DFT results

InGaPAs in Pmm2, orthorhombic by DFT (r2SCAN) -> lattice constant a 4.067 Å, lattice constant b 4.079 Å, lattice constant c 11.65 Å, density 4.992 g/cm³, mean distance to the nearest neighbour 2.481 Å
HfSe2 in Pbca, orthorhombic by DFT (r2SCAN) -> lattice constant a 6.465 Å, lattice constant b 12.57 Å, lattice constant c 6.708 Å, density 8.197 g/cm³, mean distance to the nearest neighbour 2.654 Å; vs measured: HfSe2 (P-3m1): density = 7.46 g/cm³
LuAuO in P4/nmm, tetragonal by DFT-PBEsol -> formation energy -2.2 eV per atom
YIn3GaN5 in R3m, rhombohedral by DFT (r2SCAN) -> lowest optical phonon at the zone centre (negative if imaginary) 39.64 cm⁻¹, mean lattice thermal conductivity at 300 K 29.92 W/(m K), lattice thermal conductivity across the c axis at 300 K 36.67 W/(m K), mean lattice thermal conductivity at 300 K with a single isotope of each element 30.27 W/(m K)